Calculated properties

Calculations on a Ga atom (bonded to 4 O; 3.51 Å from the defect) at interstitial H (charge -1; as a hydroxyl; nearest metals Ga at 2.4 Å, In at 2.5 Å, Zn at 2.6 Å, In at 2.6 Å and Ga at 3.5 Å) in amorphous InGaZnO4 quenched at 3 K/ps with r²SCAN (remark: such values missed their lab check; a learned potential made the glass; metals trap two of the electrons, and in HSE06 such forms are almost never as stable as charge +1; includes a lasting rearrangement of the glass) yield a NQCC C_Q for Ga-71 of -15.5 MHz and a quadrupolar asymmetry parameter η_Q of 0.89.
With r²SCAN, we obtain for an additional H atom in a-WSi2 (in one cell, at the highest saddle of the easiest endless path, with nearby atoms W 1.81, W 1.82, W 1.86 Å away, without zero-point energy) (remark: not checked against measurements; the chain of hops may not join up in DFT; for H in metallic glasses such barriers are mostly above the measured ones; a learned potential made the glass) an activation energy for permeation per atom relative to H2 gas of 1.08 eV and a diffusion activation energy of 1.06 eV.
With ωB97M-V//r2SCAN+rVV10, we obtain for the etch step (*Si)3Si(CH3) + H2O(g) → (*Si)3Si(OH) + CH4(g) (H2O replacing CH3) on Si(111), with one CH3 on each top Si atom (1.15 nm² cell) (remark: not checked against measurements) an E_ads of the reactant prior to reaction (more negative = stronger binding) of -0.11 eV, an energy of the separated products relative to the separated reactants of -0.85 eV, a ΔE_rxn (separated reactants → adsorbed products, before desorption) of -0.99 eV and an E_des of the gaseous product of 0.14 eV.
With GGA-PBEsol, we obtain for polar orthorhombic (Pca21) Hf0.5Zr0.5O2 with Mg on 3.12% of the cation sites, compensating vacancies on 1.56% of the O sites and uncompensated vacancies on 3.12% of the O sites (stress-free, one quasi-random Zr16Hf15MgO61 cell) (remark: not checked against measurements) a lattice constant a of 5.213 angstrom, a lattice constant b of 5.031 angstrom and a cell parameter c of 5.057 angstrom.
Calculations on a substrate-free Hf0.5Zr0.5O2 film with a thickness of 8 cation layers, cut parallel to the (011) plane of the polar Pca21 crystal (polar axis c, Hf and Zr in alternate planes, with 3 HCl taken up on each face per 37 Å² cell) with r2SCAN+rVV10 (remark: not checked against measurements; includes the effect of the field from its faces' net charge; it may have no barrier to the lower form; only metastable) yield a surface excess energy per unit area relative to the parent crystal and gaseous HCl at 0 K, averaged over both sides of 0.112 J m-2, an energy measured from the monoclinic (P21/c) bulk and a reservoir of free HCl at 0 K of 71.3 meV per cation and an excess energy over the most stable geometry identified for the same slab of 67 meV per cation.
Calculations on the reaction O-H* + Ru(acac)3 → O-Ru(acac)2* + Hacac (Ru(acac)3 = tris(acetylacetonato)ruthenium) on amorphous Ta2O5 with 4.7 OH per nm² (1.27 nm² cell, gas at 10 Pa) with transition-state theory on HSE06-D3(BJ)//r2SCAN+rVV10 (remark: r2SCAN+rVV10 missed its lab check on sticking probabilities; crowded by its periodic images; one patch of a glass that a learned potential made; the slab has a lower form) yield a log10(r_net / s⁻¹) per site at 150 °C, competing reactions neglected of -7.3, a log10(r_net / s⁻¹) per site at 250 °C, competing reactions neglected of -3.3, a log10(r_net / s⁻¹) per site at 350 °C, competing reactions neglected of -2.1 and a log10(r_net / s⁻¹) per site at 450 °C, competing reactions neglected of -2.3.
Calculations on the gas-phase electron-impact dissociative ionization e + SbHBr → SbBr⁺ + H + 2e with B2GP-PLYP-D3(BJ)//ωB97X-D3(BJ) (remark: not checked against measurements) yield a thermodynamic threshold energy at 0 K of 10.59 eV.
Calculations on Hf on Si's site in beta-Si3N4 [P63/m] with r²SCAN yield a closest hafnium–nitrogen distance, charge state -4 of 1.92 angstrom and a hafnium displacement from the lattice site in the -4 charge state of 0.59 angstrom.
With ωB97M-V/SMD//B3LYP-D4 with no outer waters, we obtain for the aqueous conversion of [In(C6H5O2)(H2O)5]²⁺ (octahedral, singlet, ligand bound by 1 phenolic O, protonated at phenolic O) to [In(C6H5O2)(H2O)6]²⁺ (pentagonal bipyramidal, singlet, ligand bound by 1 phenolic O, protonated at phenolic O) (balanced by liquid water; ligand, in any protonation state: catecholate) (remark: not checked against measurements) a standard Gibbs energy difference (products − reactants) at 25 °C of 19.5 kJ/mol.
Calculations on C on O's site next to S on O's site in monoclinic HfO2 [P21/c] (charge -2, on the O site with 4 Hf at 2.14 to 2.25 Å and the O site with 3 Hf at 2.04 to 2.14 Å, atom: S with 5 Hf at 2.37 to 3.16 Å and 8 O at 2.68 to 3.03 Å, part of the defect) with r²SCAN yield a net Bader charge on S in the ground state of -1.12 e.
With PBEsol (partly with r2SCAN force constants) + T-matrix and Boltzmann transport, we obtain for chromium on the boron site (CrB) in zinc-blende boron monophosphide [#216] (neutral, 3 unpaired electrons) (remark: the same calculation in r2SCAN missed its lab check; leaves out scattering by the defect's spin or reorientation; rough, as its electronic state depends on the k-points; sensitive to a small gap between the defect's levels) a κ_lat(300 K) at a defect concentration of 1×10¹⁷ cm⁻³ of 485 W/m-K, a κ_lat(300 K) at a defect concentration of 1×10¹⁸ cm⁻³ of 435 W/m-K, a phonon thermal conductivity at room temperature and a defect density of 1 × 10¹⁹ cm⁻³ of 267 W/m-K and a 300 K lattice thermal conductivity at a defect density of 1E20 cm-3 of 89.4 W/m-K.
Calculations on the Σ83(119) STGB with tilt axis [1-10] in fcc Ag with r²SCAN (remark: not checked against measurements) yield an energy per unit area to cleave the defect-free crystal along the boundary planes of 2.10 J m-2.
Calculations on antipolar orthorhombic (Pbca) Hf0.5Zr0.5O2 with Gd on 6.25% of the cation sites and Ta on 6.25% of the cation sites (stress-free, one quasi-random Hf14Zr14Gd2Ta2O64 cell) with r2SCAN+rVV10 yield an effective coordination of Gd atoms of 6.8, an average bond length of Gd of 2.291 angstrom, an effective coordination of Hf atoms of 6.8, an average bond length of Hf of 2.136 angstrom, an effective coordination of Zr atoms of 6.8 and an average bond length of Zr of 2.148 angstrom.
With HISS, we obtain for amorphous indium gallium zinc oxide (In:Ga:Zn = 1:1:2 in atomic ratio) with interstitial oxygen (at a site where it rests at charge 0 as a peroxide ion, with O bonded to Ga at 1.93 Å, In at 2.19 Å, and O bonded to In at 2.07 Å, Zn at 2.20 Å) (remark: a learned potential made the glass; not checked against measurements, and a related check on crystals missed; one site in one model) a (0/−2) CTL below the CBM of 1.37 eV and a (0/−2) CTL above the VBM of 2.06 eV.
Calculations on the gas-phase dissociation Sn(tBu)(NMe2) → Sn(tBu) + NMe2 with PBE0-D3(BJ)//ωB97X-D3(BJ) (remark: not checked against measurements) yield a bond strength (BDE, 0 K) of 2.54 eV.
Calculations on the gas-phase dissociative electron attachment e⁻ + MoO2Cl(NMe2) → MoO2Cl + NMe2⁻ with r2SCAN-D4//ωB97X-D3(BJ) (remark: not checked against measurements) yield a thermodynamic threshold energy at 0 K of 3.23 eV.